Computed values

MACE-MPA-0 (machine-learned potential) gives Zr$_4$Cu (#139) a C$_{44}$ of 51.65 GPa, a Poisson's ratio from the Hill-averaged bulk and shear moduli of 0.347, an aggregate compressional wave velocity V$_P$ of 4.553 km/s, a transverse wave speed c$_T$ in a polycrystalline solid of 2.204 km/s and a θ$_D$^el of 267.4 K. PET-MAD-S 1.6 (machine-learned potential) gives WIr$_2$Si$_2$ (#164) (remark: doubtful: it relaxed to a cell whose proportions differ from the given one's by over 8%) a C$_{44}$ of 80.36 GPa, a Poisson's ratio from the Hill-averaged bulk and shear moduli of 0.424, an aggregate compressional wave velocity V$_P$ of 4.264 km/s, a transverse wave speed c$_T$ in a polycrystalline solid of 1.545 km/s and a θ$_D$^el of 211.7 K. DFT-HSE06 gives AlNiCu$_4$ (#123) (remark: doubtful: the cell is unstable against strain in DFT) a C$_{44}$ of 99.31 GPa and a Poisson's ratio from the Hill-averaged bulk and shear moduli of 0.366. Stillinger-Weber (force field) gives Cd$_7$ZnTe$_8$ (#156) a C$_{44}$ of 17.50 GPa, a Poisson's ratio from the Hill-averaged bulk and shear moduli of 0.304, an aggregate compressional wave velocity V$_P$ of 3.476 km/s, a transverse wave speed c$_T$ in a polycrystalline solid of 1.845 km/s and a θ$_D$^el of 191.0 K. rev-vdW-DF2 predicts that RhSn2 (Fm-3m) has a C$_{44}$ of 23.27 GPa, a Poisson's ratio from the Hill-averaged bulk and shear moduli of 0.364, an aggregate compressional wave velocity V$_P$ of 3.898 km/s, a transverse wave speed c$_T$ in a polycrystalline solid of 1.802 km/s and a θ$_D$^el of 213.7 K. PET-OMat-S (machine-learned potential) predicts that PbSi5C6 (P-4m2) has a C$_{44}$ of 163.9 GPa, a Poisson's ratio from the Hill-averaged bulk and shear moduli of 0.183, an aggregate compressional wave velocity V$_P$ of 8.656 km/s, a transverse wave speed c$_T$ in a polycrystalline solid of 5.390 km/s and a θ$_D$^el of 781.1 K. PET-OMat-S (machine-learned potential) gives Y$_2$CoCuC (#123) a C$_{44}$ of 35.69 GPa, a Poisson's ratio from the Hill-averaged bulk and shear moduli of 0.275, an aggregate compressional wave velocity V$_P$ of 5.611 km/s, a transverse wave speed c$_T$ in a polycrystalline solid of 3.124 km/s and a θ$_D$^el of 398.5 K. SevenNet-l3i5 (machine-learned potential) gives K$_2$BaSrSb$_2$ (#115) a C$_{44}$ of 5.48 GPa, a Poisson's ratio from the Hill-averaged bulk and shear moduli of 0.332, an aggregate compressional wave velocity V$_P$ of 2.866 km/s, a transverse wave speed c$_T$ in a polycrystalline solid of 1.436 km/s and a θ$_D$^el of 133.8 K. SevenNet-l3i5 (machine-learned potential) predicts that V$_4$CN (#164) has a C$_{44}$ of 55.64 GPa, a Poisson's ratio from the Hill-averaged bulk and shear moduli of 0.360, an aggregate compressional wave velocity V$_P$ of 7.096 km/s, a transverse wave speed c$_T$ in a polycrystalline solid of 3.318 km/s and a θ$_D$^el of 504.1 K. SevenNet-0 (machine-learned potential) gives CaTiB$_4$ (#191) a C$_{44}$ of 107.2 GPa, a Poisson's ratio from the Hill-averaged bulk and shear moduli of 0.287, an aggregate compressional wave velocity V$_P$ of 10.82 km/s, a transverse wave speed c$_T$ in a polycrystalline solid of 5.909 km/s and a θ$_D$^el of 903.4 K. SevenNet-0 (machine-learned potential) predicts that RbKTe (#129) has a C$_{44}$ of 7.31 GPa, a Poisson's ratio from the Hill-averaged bulk and shear moduli of 0.281, an aggregate compressional wave velocity V$_P$ of 2.556 km/s, a transverse wave speed c$_T$ in a polycrystalline solid of 1.411 km/s and a θ$_D$^el of 130.8 K. Stillinger-Weber (force field) gives Cd$_5$S$_2$Se$_2$Te (#160) a C$_{44}$ of 28.88 GPa, a Poisson's ratio from the Hill-averaged bulk and shear moduli of 0.259, an aggregate compressional wave velocity V$_P$ of 4.138 km/s, a transverse wave speed c$_T$ in a polycrystalline solid of 2.361 km/s and a θ$_D$^el of 258.3 K. DFT-r2SCAN gives Ir$_2$CoGa (#123) (remark: not the ground state; doubtful) a C$_{44}$ of 134.5 GPa, a Poisson's ratio from the Hill-averaged bulk and shear moduli of 0.337, an aggregate compressional wave velocity V$_P$ of 4.851 km/s, a transverse wave speed c$_T$ in a polycrystalline solid of 2.408 km/s and a θ$_D$^el of 337.7 K. PET-OMat-S (machine-learned potential) gives Hf$_2$Cr$_3$Mn (#166) a C$_{44}$ of 64.73 GPa, a Poisson's ratio from the Hill-averaged bulk and shear moduli of 0.347, an aggregate compressional wave velocity V$_P$ of 5.018 km/s, a transverse wave speed c$_T$ in a polycrystalline solid of 2.426 km/s and a θ$_D$^el of 331.9 K. GFN1-xTB (tight binding) gives Sn2GeSi9 (P3m1) a C$_{44}$ of 24.79 GPa, a Poisson's ratio from the Hill-averaged bulk and shear moduli of 0.310, a Vickers hardness (empirical model) of 4.968 GPa, an aggregate compressional wave velocity V$_P$ of 6.007 km/s, a transverse wave speed c$_T$ in a polycrystalline solid of 3.152 km/s and a θ$_D$^el of 366.3 K. PET-OMat-S (machine-learned potential) predicts that MoTaC$_2$ (#194) has a C$_{44}$ of 177.3 GPa, a Poisson's ratio from the Hill-averaged bulk and shear moduli of 0.258, an aggregate compressional wave velocity V$_P$ of 7.093 km/s, a transverse wave speed c$_T$ in a polycrystalline solid of 4.052 km/s and a θ$_D$^el of 602.0 K. PET-OMAD-S (machine-learned potential) predicts that Ca2CdZnTe4 (I-4) has a C$_{44}$ of 10.62 GPa, a Poisson's ratio from the Hill-averaged bulk and shear moduli of 0.419, an aggregate compressional wave velocity V$_P$ of 3.034 km/s, a transverse wave speed c$_T$ in a polycrystalline solid of 1.133 km/s and a θ$_D$^el of 115.4 K. SevenNet-l3i5 (machine-learned potential) predicts that BaIr$_2$BP (#107) has a C$_{44}$ of 28.57 GPa, a Poisson's ratio from the Hill-averaged bulk and shear moduli of 0.326, an aggregate compressional wave velocity V$_P$ of 4.388 km/s, a transverse wave speed c$_T$ in a polycrystalline solid of 2.232 km/s and a θ$_D$^el of 279.0 K. PET-OMAD-S (machine-learned potential) gives YTlSe$_2$ (#194) a C$_{44}$ of 22.43 GPa, a Poisson's ratio from the Hill-averaged bulk and shear moduli of 0.280, an aggregate compressional wave velocity V$_P$ of 3.249 km/s, a transverse wave speed c$_T$ in a polycrystalline solid of 1.797 km/s and a θ$_D$^el of 196.8 K. PET-MAD-S 1.6+D3(BJ) (machine-learned potential) gives CsLiMgTe2 (I-4m2) a C$_{44}$ of 12.63 GPa, a Poisson's ratio from the Hill-averaged bulk and shear moduli of 0.225, an aggregate compressional wave velocity V$_P$ of 3.051 km/s, a transverse wave speed c$_T$ in a polycrystalline solid of 1.817 km/s and a θ$_D$^el of 187.2 K. MACE-MPA-0 (machine-learned potential) predicts that Pb$_3$ZrTi$_2$O$_9$ (#99) has a C$_{44}$ of 7.92 GPa, a Poisson's ratio from the Hill-averaged bulk and shear moduli of 0.339, an aggregate compressional wave velocity V$_P$ of 3.612 km/s, a transverse wave speed c$_T$ in a polycrystalline solid of 1.783 km/s and a θ$_D$^el of 243.0 K. PET-OMat-S+D3(BJ) (machine-learned potential) predicts that AsSeBr (#186) has a C$_{44}$ of 7.24 GPa and a Poisson's ratio from the Hill-averaged bulk and shear moduli of 0.255. PET-OMat-S (machine-learned potential) predicts that Y$_4$ScAl$_5$ (#123) has a C$_{44}$ of 69.78 GPa, a Poisson's ratio from the Hill-averaged bulk and shear moduli of 0.278, an aggregate compressional wave velocity V$_P$ of 5.332 km/s, a transverse wave speed c$_T$ in a polycrystalline solid of 2.955 km/s and a θ$_D$^el of 347.1 K. PET-OMAD-S (machine-learned potential) gives Tl$_2$Ga$_2$AlAs$_5$ (#119) a C$_{44}$ of 34.32 GPa, a Poisson's ratio from the Hill-averaged bulk and shear moduli of 0.301, an aggregate compressional wave velocity V$_P$ of 3.829 km/s, a transverse wave speed c$_T$ in a polycrystalline solid of 2.041 km/s and a θ$_D$^el of 230.5 K.